Computed values

r2SCAN gives Ga12O17 (space group C2/m) a formation energy per atom of -2.01 eV/atom.

r2SCAN gives ordered Ba0.5Sr0.5Sc4Ru3Sb (space group P4mm) a magnetization M of 0.00 μB per atom.

r2SCAN predicts that Bi8In2RhIrTa4O28(01-1) (space group P1) has a specific surface energy of 0.90 J/m².

r2SCAN+rVV10 predicts that Ag2HgSnSeS3(001) (space group Cm) (remark: may be polar) has a specific surface energy of 0.96 J/m².

r2SCAN predicts that ordered Ni2Sn0.5Ge0.5 (space group P21/m) has a bulk modulus B of 165 GPa.

r2SCAN+rVV10 predicts that Mg2In2Se5 (space group Pm) has a formation energy per atom of -1.01 eV/atom.

r2SCAN predicts that BaPaW2N6 (space group P4/mmm) has an E_surf for the lowest-energy termination of the most easily formed face of 0.47 J/m² and a work function Φ for the most stable facet and termination of 1.08 eV.

r2SCAN gives Ca3Al22N24 (space group P-3m1) a formation energy per atom of -1.45 eV/atom.

r2SCAN+rVV10 predicts that ordered Cd0.8Zn0.2S (space group R3m) has a D_calc of 4.70 g/cm3, a decomposition energy (negative if stable) of 24 meV atom⁻¹ and a cohesive energy per atom of 3.04 eV/atom.

r2SCAN predicts that a neutral missing oxygen atom in SrLa3Hf2Ru2O12 (space group P1) has a total magnetic moment difference (cell with one vacancy minus perfect cell) of 0.01 μ_B.

r2SCAN predicts that the (010) surface of Eu3GaO (space group P21/m) has a specific surface energy of 0.72 J/m².

r2SCAN predicts that a neutral missing oxygen atom in CsBa7Ir12O36(O2) (space group P1) (under oxygen-rich conditions) has a formation energy E_f of 0.12 eV.

r2SCAN gives Al3BN4(110) (space group I-42m) an IP of 5.60 eV.

r2SCAN gives Y2BiScO6 (space group R-3) a modulus of elasticity in shear of 59 GPa and a tensile modulus of 154 GPa.

r2SCAN predicts that Li2Au (space group Fm-3m) has a D_calc of 6.15 g/cm3, a cohesive energy per atom of 2.50 eV/atom and a density of states at the Fermi level of 0.535 per eV per atom.

r2SCAN+rVV10 predicts that CsSc12In11Ta4Se36 (space group P-1) has a formation energy per atom of -1.23 eV/atom.